Simulation summary

Within PBEsol, rhombohedral Al₂O₃ (space group R3̄c, #167) (corundum lattice, sheared along [01̄11] on the (011̄2) plane, remaining stresses kept at zero) (remark: not checked against measurements) is found to have an engineering shear strain at the peak stress of 18.8 %.

Within HSE06, a Fe_W center in monoclinic WO₃ (space group P2₁/c, #14) (remark: this charge state isn't settled) is found to have a distance from the Fe atom to its nearest neighbour, O (charge -5) of 1.84 Å and a displacement of the Fe atom from the lattice site (charge -5) of 0.11 Å.

a (001) superlattice of rutile TiO2 and SiO2 (2 and 2 cation planes in turn, stress-free, space group P21, the ideal rutile cell's axes a ≤ b) was studied in PBEsol (remark: the same calculation in PBEsol on the r2SCAN+rVV10 structure missed its lab check), where its optical permittivity along a equals 5.62, its optical permittivity along b equals 5.60 and its optical permittivity along c equals 6.30.

the EI fragmentation Co(CO)₂(NO) + e⁻ → [CO]⁺ + Co(CO)(NO) + 2e⁻ (gas phase) was studied in CCSD(T)//ωB97X-D3(BJ) (remark: not checked against measurements; some of this molecule's thresholds have a large triples correction), where its thermochemical threshold energy at 0 K equals 15.62 eV.

Within HSE06, a Si dangling bond (backed by three O) near the interface of SiO2 on Si0.75Ge0.25(001) strained to Si (3.6 Å into the amorphous SiO2 from interface 2, total charge +1, reaction: Si-H + H on an anion → bare Si + H2) (remark: one path at one site in one model; this method missed its lab check) is found to have an energy of the initial state relative to the neutral dangling bond alone, H2 in the gas and a hole at the valence edge of Si0.75Ge0.25 of -0.49 eV, an energy of the transition state relative to the neutral dangling bond alone, H2 in the gas and a hole at the valence edge of Si0.75Ge0.25 of 0.26 eV and an energy of the final state relative to the neutral dangling bond alone, H2 in the gas and a hole at the valence edge of Si0.75Ge0.25 of -0.08 eV.

Randomly placed S atoms on N sites in HfN (space group Fm-3m) (2.9 per 100 lattice sites, or 6% of the N sites) was studied in PBEsol, where its root-mean-square displacement of the atoms from their lattice sites equals 0.08 Å and its largest principal strain against the perfect crystal at equal volume (in any cell, uncertain by up to 2 points) equals 0.3 %.

the aqueous hydrolysis step [SbF₂(OH)₂]⁻ + H₂O → [SbF₂(OH)₃]²⁻ + H⁺ was studied in ωB97M-V/SMD//B3LYP-D4 with 12 explicit outer waters plus a DLPNO-CCSD(T) correction found without them (remark: the same calculation in ωB97M-V/SMD missed its lab check; the method's mean absolute error on like measurements is 1.9 log units; a species often fell apart among outer waters), where its pKa at 25 °C equals 13.9.

gaseous FNO2 (name: nitryl fluoride) was studied in binary-encounter-Bethe (BEB) theory on Hartree-Fock orbitals with an ωB97M-V threshold (remark: not checked against measurements), where its electron-impact ionization rate coefficient (Maxwellian electrons, kT = 2 eV) equals 1.2e-17 m³/s, its electron-impact ionization rate coefficient (Maxwellian electrons, kT = 3 eV) equals 1.9e-16 m³/s, its electron-impact ionization rate coefficient (Maxwellian electrons, kT = 5 eV) equals 2.1e-15 m³/s and its electron-impact ionization rate coefficient (Maxwellian electrons, kT = 10 eV) equals 1.8e-14 m³/s.

an adlayer of (CH3)3CN on Al-terminated Al3Ta(110) (1.86 nm² cell) was studied in RPBE//rev-vdW-DF2 (remark: not checked against measurements; lies above a mixture of thinner and denser layers in rev-vdW-DF2), where its mean formation energy per adsorbate (3.8 per nm², against CH4(g), NH3(g) and H2(g)) equals 4.28 eV.

one added water molecule (whole or as two hydroxyls) in amorphous Ga-Zn oxide (Ga:Zn = 1:1) (at a site beside a void where it rests at charge 0 as two hydroxyls, with O bonded to Zn at 1.96 Å, Zn at 2.02 Å, Zn at 2.14 Å, and O bonded to Zn at 1.95 Å, Zn at 1.99 Å, Zn at 2.35 Å) was studied in r2SCAN (remark: a learned potential made the glass; not checked against measurements, and a related check on crystals missed; one site in one model), where its energy as two hydroxyls less that as the whole molecule equals -0.12 eV.

Within HSE06-D3(BJ)//r2SCAN+rVV10 with a ωB97M-V cluster correction, the etch step (*O)2Si(CH3)2 + HF(g) → (*O)2SiF(CH3) + CH4(g) (HF replacing CH3) on a-SiO₂ with 4.1 Si-CH₃ groups/nm² (reacting Si: initial d(Si-O) = 1.64, 1.65 Å, d(Si-C) = 1.84, 1.85 Å, 1.84 Å bond broken, 1.45 nm² supercell) (remark: not checked against measurements; one patch of a glass that a learned potential made; one site of one small amorphous model) is found to have an adsorption energy before reaction (negative if bound) of -0.37 eV.

Within LAK on r2SCAN geometries, an H atom (neighbours Zn at 1.72 Å (which has 4 O), In at 1.94 Å (5 O); nearest O at 2.50 and 2.52 Å) at an O vacancy holding one H (charge +1; as H on metal; the missing O was bonded to 3 In and 1 Zn; nearest metals Zn at 2.1 Å, In at 2.1 Å, In at 2.6 Å, In at 2.8 Å and Ga at 3.0 Å) in InGaZnO₄ in the amorphous phase (remark: such values missed their lab check, which had only other elements; a learned potential made the glass; the structure isn't a minimum in HSE06; the sign means little, as η is near 1) is found to have a quadrupole coupling C_Q of ²H of 0.037 MHz and a field-gradient asymmetry η of 0.95.

Y-doped wurtzite Al₀.₆₇Sc₀.₃₃N with Y on 16.7% of cation sites ((0001) film, εxx = εyy = +2%, single SQS cell (Al₂₄Sc₁₆Y₈N₄₈)) was studied in r2SCAN (remark: not checked against measurements), where its lattice constant a equals 3.472 Å and its lattice constant c equals 4.883 Å.

Within r2SCAN, interstitial H next to interstitial H in monoclinic HfO2 (space group P21/c) (net spin 1 μB at charge -1 and 0 μB at charge -2, in a metastable form at charge -1) (remark: one charge is never the lowest (negative U); it has rearranged away from the named sites; the pair isn't bound at some charges; the host also self-traps holes; such energies were too low in their lab check) is found to have a vertical emission energy if radiative (hole capture at charge -2) of 0.84 eV and a vertical photoionization energy (hole release from charge -1) of 4.01 eV.

a single Ir adatom at an A step (with a square microfacet), with Sb in every second site of its edge, of Ir(111) was studied in r2SCAN+rVV10 (remark: this method missed its lab check on metal adatoms; the added element's arrangement is assumed; one such structure, met by chance), where its adsorption energy from the free atom, once it has entered or rearranged the surface equals -8.342 eV.

the reaction TiCp2* + H* → Ti(Cp)* + CpH* on Si-terminated C54-TiSi2(111) was studied in harmonic transition-state theory on optB88-vdW//rev-vdW-DF2 (remark: the same calculation in rev-vdW-DF2 missed its lab check on barriers; the saddle is only one stage's, and another may be higher; DFT didn't follow the whole path), where its log10 of the forward rate constant in s⁻¹ (200 °C, per site at unit coverages) equals -3.9, its log10 of the forward rate constant in s⁻¹ (300 °C, per site at unit coverages) equals -1.1, its log10 of the forward rate constant in s⁻¹ (400 °C, per site at unit coverages) equals 0.9 and its log10 of the backward rate constant in s⁻¹ (300 °C, per site at unit coverages) equals -4.7.

a single In_Si defect 4.6 Å beneath the Si-terminated NiSi₂(111) surface was studied in r2SCAN+rVV10 on rescaled rev-vdW-DF2 geometries (remark: the same calculation in rev-vdW-DF2 missed its lab check on pure metals), where its substitution energy (In taken from gaseous InH3 minus 3/2 H2, Si returned to solid Si) equals -1.15 eV.

Within PBEsol, a superlattice of alternating (111) layers of perovskite SrTiO₃ and SrSnO₃ (repeat unit of 1 + 1 cation layers, cell fully relaxed in P21/c, pseudocubic a, b, c from shortest to longest, fixed-cell monodomain response at 0 K) (remark: the same calculation in r2SCAN+rVV10 missed its lab check; omits the quantum motion that keeps real SrTiO3 non-polar) is found to have a lowest principal static permittivity of 27.6, a middle principal static permittivity of 31.4 and a highest principal static permittivity of 35.4.

Within r2SCAN with semicore states, a Zn atom (bonded to 4 O at 1.87 to 2.09 Å) in amorphous In-Ga-Zn oxide (In:Ga:Zn = 1:1:2) (defect-free, quenched sample 4) (remark: such values missed their lab check; a learned potential made the glass) is found to have a quadrupole coupling C_Q of ⁶⁷Zn of -34.9 MHz.

Within scalar-relativistic r2SCAN, an isolated pair of neutral Ti and Tl atoms (lowest electronic state found, relative to the separate atoms) (remark: not checked against measurements; r2SCAN's free Ti atom has a configuration that isn't the lowest in CCSD(T); lacks spin-orbit coupling, which matters here) is found to have an interaction energy (1 Å apart) of 180.8 eV, an interaction energy (1.1 Å apart) of 119.3 eV, an interaction energy (1.2 Å apart) of 79.86 eV, an interaction energy (1.3 Å apart) of 53.86 eV, an interaction energy (1.4 Å apart) of 36.49 eV and an interaction energy (1.5 Å apart) of 24.77 eV.

A C atom (in CHO2; bonded to H and 2 O) of reacted HCOOH (split into CHO2 (on Ta) and H (on N)) on bare cubic TaN(100), distorted (coverage 0.65 per nm²) was studied in PBEsol ΔSCF on r2SCAN+rVV10 geometries (remark: its lab check passed, but had no case like this; the thin slab distorts; the surface is metastable, as it has a lower form; the slab is probably too thin, so it may be 0.4 eV off; other products may be lower), where its core-level C 1s binding energy (from the Fermi level, calibrated to one measured line) equals 287.44 eV.

the gas-phase dissociation CF2=CH⁺ → CF2⁺ + CH (parent molecule: 2,2-difluorovinyl radical) was studied in ωB97M-V//ωB97X-D3(BJ) (remark: not checked against measurements; a ground state's spin is unsure), where its dissociation energy at 0 K equals 6.10 eV.

Within rev-vdW-DF2, a vacancy of Sb in free-standing monolayer antimonene (buckled honeycomb) (remark: depends on the cell's size; such values missed their lab check) is found to have a transition level above valence band (+1/0) of 0.02 eV, a transition level below conduction band (+1/0) of 1.20 eV and a transition level relative to the vacuum level (+1/0) of -4.94 eV.

the Al-decorated O vacancy (2 adjacent Hf replaced with 2 Al) in the vicinity of the a-HfO₂-on-a-In₂O₃ interface (1.0 Å into the a-HfO₂ from interface 1) was studied in r2SCAN (remark: one site in one model; a metastable level in HSE06; the same calculation in HSE06 missed its lab check), where its transition level above valence band of amorphous In2O3 (+2/+1) equals 0.43 eV and its transition level above valence band of amorphous In2O3 (+1/0) equals 0.36 eV.